DFT results

A defect pair of antisite silicon on the nitrogen sublattice and a substitutional magnesium impurity at the silicon site in β-Si3N4 (N site, CN = 3 (Si), d_avg = 1.74 Å, M = 0 μB (q = -1), 1 μB (q = -2), metastable at q = -1) was studied in r²SCAN, where its mass-weighted displacement ΔQ between the charge states (-1/-2) equals 3.15 amu^½ Å and its largest displacement of an atom between the charge states (-1/-2) equals 0.47 Å.
A substitutional molybdenum impurity at the gallium site in cubic GaAs (spin-polarized, total moment 2 μB at charge state +1 and 1 μB at charge state 0) was studied in r²SCAN (remark: the spin is unsure), where its mass-weighted displacement ΔQ between the charge states (+1/0) equals 1.07 amu^½ Å and its largest displacement of an atom between the charge states (+1/0) equals 0.03 Å.
Within HISS, a defect pair of a substitutional nitrogen impurity at the oxygen site and a substitutional nitrogen impurity at the oxygen site in monoclinic HfO2 [P2_1/c] (first O site 3-coordinate by Hf, mean 2.08 Å, second O site 3-coordinate by Hf, mean 2.08 Å, spin-only moments 2 μB (charge +2) and 1 μB (charge +1)) (remark: the spin is unsure) is found to have a mass-weighted displacement ΔQ between the charge states (+2/+1) of 2.66 amu^½ Å and a largest displacement of an atom between the charge states (+2/+1) of 0.13 Å.
Ca on Al's site next to a vacancy of N in wurtzite AlN [P63mc] (net spin 0 μB at charge +2 and 1 μB at charge +1) was studied in HSE, where its mass-weighted displacement ΔQ between the charge states (+2/+1) equals 2.68 amu^½ Å and its largest displacement of an atom between the charge states (+2/+1) equals 0.31 Å.
Within HSE, a defect pair of a substitutional magnesium impurity at the silicon site and antisite carbon on the silicon sublattice in 4H-SiC (Si_h–Si_k site pair, M(q = +1) = 3 μ_B, M(q = 0) = 2 μ_B) (remark: the spin is unsure) is found to have a mass-weighted displacement ΔQ between the charge states (+1/0) of 0.83 amu^½ Å and a largest displacement of an atom between the charge states (+1/0) of 0.09 Å.
Within DD-r²SCAN, a substitutional bismuth impurity at the aluminum site in rhombohedral LaAlO3 [R-3c] (spin-polarized, total moment 1 μB at charge state +1 and 0 μB at charge state 0) (remark: one charge is never the lowest (negative U)) is found to have a mass-weighted displacement ΔQ between the charge states (+1/0) of 4.25 amu^½ Å and a largest displacement of an atom between the charge states (+1/0) of 0.35 Å.
Within HSE, Al on Sc's site in cubic Sc2O3 [Ia-3] (on the Sc site with 6 O neighbours at a mean 2.12 Å, net spin 1 μB at charge +1 and 0 μB at charge 0, in a metastable form at charge 0) is found to have a mass-weighted displacement ΔQ between the charge states (+1/0) of 2.76 amu^½ Å and a largest displacement of an atom between the charge states (+1/0) of 0.40 Å.
An oxygen divacancy in HfZrO4 [Pc] (O site with Hf×2, Zr×1 at ⟨d⟩ = 2.11 Å plus O site with Hf×2, Zr×2 at ⟨d⟩ = 2.19 Å, spin moment 0 μB at q = -2, 1 μB at q = -3) was studied in DD-r²SCAN (remark: one charge is never the lowest (negative U)), where its mass-weighted displacement ΔQ between the charge states (-2/-3) equals 2.46 amu^½ Å and its largest displacement of an atom between the charge states (-2/-3) equals 0.14 Å.
A substitutional manganese impurity at the titanium site in rutile TiO2 [P4_2/mnm] (spin-polarized, total moment 4 μB at charge state -1 and 5 μB at charge state -2) was studied in HSE (remark: depends on the cell's size), where its mass-weighted displacement ΔQ between the charge states (-1/-2) equals 2.79 amu^½ Å and its largest displacement of an atom between the charge states (-1/-2) equals 0.18 Å.
A substitutional manganese impurity at the zirconium site in baddeleyite (ZrO2) (spin-polarized, total moment 3 μB at charge state 0 and 4 μB at charge state -1) was studied in HISS, where its mass-weighted displacement ΔQ between the charge states (0/-1) equals 2.40 amu^½ Å and its largest displacement of an atom between the charge states (0/-1) equals 0.27 Å.
A substitutional zinc impurity at the yttrium site in cubic Y2O3 [Ia-3] (6-coordinate Y site, mean Y–O bond length 2.28 Å, spin-only moments 0 μB (charge -1) and 1 μB (charge -2)) was studied in DD-r²SCAN (remark: it has rearranged away from the named sites; one charge is never the lowest (negative U)), where its mass-weighted displacement ΔQ between the charge states (-1/-2) equals 8.11 amu^½ Å and its largest displacement of an atom between the charge states (-1/-2) equals 0.93 Å.
A defect pair of the oxygen vacancy and a substitutional carbon impurity at the aluminum site in sapphire (Al2O3) (spin-polarized, total moment 1 μB at charge state +2 and 0 μB at charge state +1) was studied in DD-r²SCAN (remark: one charge is never the lowest (negative U)), where its mass-weighted displacement ΔQ between the charge states (+2/+1) equals 4.75 amu^½ Å and its largest displacement of an atom between the charge states (+2/+1) equals 1.04 Å.
Within r²SCAN, As on Se's site in zinc-blende ZnSe [F-43m] (net spin 0 μB at charge +1 and 1 μB at charge 0) (remark: one charge would lose its carrier to a band) is found to have a mass-weighted displacement ΔQ between the charge states (+1/0) of 12.96 amu^½ Å and a largest displacement of an atom between the charge states (+1/0) of 0.75 Å.
Within HSE, a substitutional sulfur impurity at the oxygen site in alpha-quartz GeO2 (total magnetic moment 0 μB for q = +2 and 1 μB for q = +1, metastable configuration at q = +2) (remark: the same atoms are lower as another defect) is found to have a mass-weighted displacement ΔQ between the charge states (+2/+1) of 9.86 amu^½ Å and a largest displacement of an atom between the charge states (+2/+1) of 1.16 Å.
Within DD-r²SCAN, a defect pair of the nitrogen vacancy and a substitutional manganese impurity at the gallium site in hexagonal GaN (spin-polarized, total moment 5 μB at charge state 0 and 4 μB at charge state -1) is found to have a mass-weighted displacement ΔQ between the charge states (0/-1) of 2.82 amu^½ Å and a largest displacement of an atom between the charge states (0/-1) of 0.21 Å.
Within HSE, an interface-adjacent O vacancy in the SiO2/4H-SiC(1-100) heterostructure (5.5 Å from interface 1 in a-SiO2, coordinated by 2 Si) (remark: one site in one model; this method missed its lab check; includes rebonding) is found to have a mass-weighted displacement ΔQ between the charge states (+2/0) of 9.2 amu^½ Å.
P on O's site in wurtzite ZnO [P63mc] (net spin 0 μB at charge +5 and 1 μB at charge +4, in a metastable form at charge +5) was studied in HISS (remark: it has rearranged away from the named sites; the same atoms are lower as another defect; one charge is never the lowest (negative U); an unsure charge correction), where its mass-weighted displacement ΔQ between the charge states (+5/+4) equals 5.94 amu^½ Å and its largest displacement of an atom between the charge states (+5/+4) equals 0.45 Å.
Within HSE, interstitial H near the interface of nitrided SiO2 on Si(110) (depth of 5.1 Å in amorphous SiO2 from interface 2, 1 O neighbor(s) in charge state +1, 1 Si neighbor(s) in charge state -1) (remark: one site in one model; its depth differs with its charge; this method missed its lab check; includes rebonding) is found to have a mass-weighted displacement ΔQ between the charge states (+1/-1) of 8.6 amu^½ Å.
Within HISS, Ga on Zn's site next to W on In's site in InGaZnO4 [P2/m] (with its cations ordered, on the In site with 6 O neighbours at a mean 2.19 Å, net spin 1 μB at charge +3 and 2 μB at charge +2) (remark: the pair isn't bound at some charges) is found to have a mass-weighted displacement ΔQ between the charge states (+3/+2) of 2.05 amu^½ Å and a largest displacement of an atom between the charge states (+3/+2) of 0.16 Å.
A defect pair of an oxygen interstitial and a substitutional phosphorus impurity at the silicon site in α-quartz SiO2 (total magnetic moment 0 μB for q = +1 and 1 μB for q = 0, metastable configuration at q = 0) was studied in HISS, where its mass-weighted displacement ΔQ between the charge states (+1/0) equals 6.08 amu^½ Å and its largest displacement of an atom between the charge states (+1/0) equals 0.78 Å.
Ga replacing Si near the amorphous SiO2/amorphous InGaZnO4 interface (structural model 2) (2.8 Å from interface 1 in a-SiO2, coordinated by 4 O) was studied in HSE (remark: one site in one model; a metastable level; involves a charge at which the stack's own anions bond to each other; this method missed its lab check; includes rebonding), where its mass-weighted displacement ΔQ between the charge states (+1/0) equals 7.5 amu^½ Å.
H interstitial (H_i) near the interface, o-Hf0.5Zr0.5O2(100) on a-SiO2 (depth 2.3 Å in o-Hf0.5Zr0.5O2 (from interface 1), 1 O neighbours at q = +1, 1 Si neighbours at q = -1) was studied in HSE (remark: one site in one model; its depth differs with its charge; this method missed its lab check; includes rebonding), where its mass-weighted displacement ΔQ between the charge states (+1/-1) equals 8.7 amu^½ Å.
A substitutional molybdenum impurity at the tin site in tetragonal rutile SnO2 (spin-polarized, total moment 0 μB at charge state +2 and 1 μB at charge state +1) was studied in HSE, where its mass-weighted displacement ΔQ between the charge states (+2/+1) equals 1.90 amu^½ Å and its largest displacement of an atom between the charge states (+2/+1) equals 0.10 Å.
A substitutional rhodium impurity at the titanium site in antiferrodistortive SrTiO3 (spin-polarized, total moment 1 μB at charge state 0 and 0 μB at charge state -1) was studied in DD-r²SCAN (remark: depends on the cell's size; may include a distortion of the host itself), where its mass-weighted displacement ΔQ between the charge states (0/-1) equals 1.44 amu^½ Å and its largest displacement of an atom between the charge states (0/-1) equals 0.07 Å.